{"formula": "trigonal Ge2PbSnTe5", "sg": "P3m1, no. 156", "case": "pressurized to 0.5 GPa", "xc": "rev-vdW-DF2", "calculated band gap [eV]": 0.00}